Simulation summary

r2SCAN run on Sr2La4Ni7Ru5 (space group C2/m, No. 12), (11-1)-oriented surface, ISPIN = 1 finished: work function = 2.32 eV